First-principles data

trigonal Hf2Zr2C3Cl2 [P-3m1] by r2SCAN+D4 → area-weighted mean surface energy from the Wulff construction 0.26 J/m2, fraction of the Wulff shape covered by the predominant {hkl} family 88 %, flatness of the Wulff polyhedron 13.40, elongation of the Wulff shape 1, equilibrium morphology sphericity 0.37